Calculated properties

[revTPSS] MnNi in P4/mmm: formation energy per atom = -0.19 eV/atom